Y2NbVO8 (I-4) by GGA-PBEsol (remark: doubtful: the cell and its end members may not have kept one structure) => energy of mixing from YNbO4 and YVO4 in the I41/a structure 6.911 meV/atom